{"formula": "hcp Co", "case": "+3.6% biaxial strain in the (0001) plane", "xc": "PBEsol", "total magnetic moment per atom [μB/atom]": 1.60, "experiment": "unstrained Co (hcp, P63/mmc): saturation moment per atom 1.7 μB"}
{"formula": "trigonal ordered Si0.5Ge0.5", "sg": "P3m1", "case": "+2% biaxial strain in the (10-10) plane", "xc": "r2SCAN", "volume per atom [Å^3/atom]": 22.1}
{"formula": "NaH2PO3Te", "sg": "Cm", "xc": "MACE-MPA-0 (machine-learned potential)", "remark": "doubtful: it relaxed to a cell whose proportions differ from the given one's by over 8%; without LO-TO splitting", "top zone-centre optical mode [cm^-1]": 2541}
{"formula": "trigonal VHfTaC3", "sg": "P-3m1", "case": "+1.6% uniaxial strain along [0001]", "xc": "rVV10", "D(E) averaged from about 0.4 eV below to about 0.4 eV above E_F [states/eV per atom]": 0.359}